Simulation summary

tetragonal WTeMo2O12 (P4, no. 75)
functional: PBEsol
volume: 13.2 Å³ per atom

tetragonal LaRhGe3 (I4mm, no. 107), (100) facet, 6.6 Å thick layer
functional: PET-OMat-S (machine-learned potential)
surface energy: 0.90 J/m²

Sc4Al3Ru (Im-3m)
functional: r²SCAN
formation energy: -0.56 eV per atom

In2SeS (P3m1), sheet, 1 layer
functional: PBE+D3(BJ)
mean electron effective mass: 0.22 electron masses

LiMnVO4 (Cmcm)
functional: r²SCAN
remark: not the ground state
net magnetic moment: 0.71 μB per atom

rhombohedral BiSbSeTe2 (R3m, no. 160)
functional: revPBE+D3(BJ)
volume: 30.8 Å³ per atom

Fe2CoNi (Pmmm), (110) surface, 6.1 Å film
functional: PBEsol
net magnetic moment: 1.90 μB per atom

monoclinic TaNbO5 (P2_1/m, no. 11), (010) facet, 5.7 Å thick layer
functional: PBEsol
surface energy: 0.72 J/m²

Sc2TaNbRu4Si4 (Pm)
functional: PET-OMat-S (machine-learned potential)
transverse speed of sound in a polycrystal: 3.200 km/s
elastic Debye temperature: 427.9 K

CuPt-ordered Ga2AsSb, Ge-for-As substitution (Ge_As), 1-in-7 replacement
functional: BLYP
remark: doubtful
density of states within about 0.4 eV of the Fermi level: 0.137 states/eV per atom

trigonal In2PSb (P3m1, no. 156), Cd-for-In substitution (Cd_In) (next to 3 P and 1 Sb), 1-in-18 replacement
functional: PBEsol
lattice constant a: 4.341 Å
lattice constant c: 7.265 Å
mean distance from the doped site to its 4 nearest neighbours: 2.657 Å
change in volume per atom: -0.598 %

orthorhombic nickel germanide, (010) facet, 3.5 Å thick layer
functional: RPBE
work function: 4.65 eV

trigonal HfZrTiN3 (P3m1, no. 156)
functional: SevenNet-0 (machine-learned potential)
bulk modulus: 270 GPa

orthorhombic Mg2ZnO3 (Pmmm, no. 47), neutral Mg monovacancy (V_Mg) (site 1 of 3), 48-atom cell, μi = μi(pure element)
functional: PET-OMat-S (machine-learned potential)
formation energy: 7.17 eV

orthorhombic Li9Bi2Sb (Immm, no. 71)
functional: PBEsol
remark: doubtful
static dielectric constant: 23.5

In4Sb3As (P-43m), Sn substituting for In, 1 in 16
functional: PBE
remark: doubtful
substitution energy: 0.35 eV

RuPd2NiGe2 (P4/nmm), (100) surface, 7.3 Å film
functional: PBEsol
surface energy: 1.60 J/m²

Cd2I3Cl (R-3m), neutral Cl-on-I antisite, 24-atom cell
functional: PBE+D3(BJ)
computed widest gap near the Fermi level: 1.987 eV
computed gap between filled and empty levels: 1.987 eV

SnGeSeTe (P4mm), (110) surface, 8.9 Å film
functional: PBEsol
surface energy: 0.26 J/m²

WMoS4 (P-6m2)
functional: rVV10
density: 6.081 g/cm³
mean distance to the nearest neighbour: 2.438 Å
lattice constant a: 3.214 Å
lattice constant c: 12.45 Å
mean distance from S to its 3 nearest neighbours: 2.438 Å

rhombohedral Zn2SnSiO6 (R3, no. 146)
functional: PBEsol
static dielectric constant: 17.4

tetragonal NbTaC2 (P4/mmm, no. 123), (110) facet, 11.2 Å thick layer
functional: PET-MAD-S 1.6 (machine-learned potential)
surface energy: 1.47 J/m²

barium orthostannate, (001) film, ~13 Å thick
functional: LDA
ionization potential: 4.07 eV

ilmenite-type lithium tantalate, W-for-Ta substitution (W_Ta), W doping level: 25%
functional: PBE
net spin moment of the cell: 0.998 μB
largest spin moment on one atom: 0.648 μB

tetragonal divanadium hydride (I4_1/amd, no. 141), neutral C interstitial defect (C_i), in the vanadium-rich limit, using a cell of 24 atoms
functional: r²SCAN
formation energy: -0.74 eV

orthorhombic GeSc2SeTe3 (Imm2, no. 44), neutral Te monovacancy (V_Te) (site 1 of 3), calculated in a cell of 35 atoms
functional: PBEsol
computed widest gap near the Fermi level: 0.348 eV
computed gap between filled and empty levels: 0.348 eV

monoclinic Sb4S3SeTe2 (Pm, no. 6), sheet, 1L
functional: PBE+D3(BJ)
remark: doubtful
ionization potential: 5.17 eV

monoclinic VReSi4 (C2/m, no. 12), (100) facet, 15.3 Å thick layer
functional: PBEsol
surface energy: 2.69 J/m²

orthorhombic Sc4AlInN6 (Cmmm, no. 65), (010) facet, 20.2 Å thick layer
functional: PBE
electron affinity: 3.37 eV

orthorhombic TaNbAsP (Imm2, no. 44), neutral P monovacancy (V_P), 36-atom cell, μi = μi(pure element)
functional: SevenNet-0 (machine-learned potential)
formation energy: 3.08 eV

Al2S3 (R-3c), (0001) surface, 5.4 Å film
functional: WC
electron affinity: 4.20 eV

orthorhombic tungsten trioxide (Pmmn, no. 59), Nb-for-W substitution (Nb_W), -1% (100) epitaxial strain, dopant fraction 1/8
functional: PBEsol
remark: doubtful: the moment doesn't fit the electron count, so bands are partly filled on this k-mesh
net spin moment of the cell: 0.778 μB
largest spin moment on one atom: 0.052 μB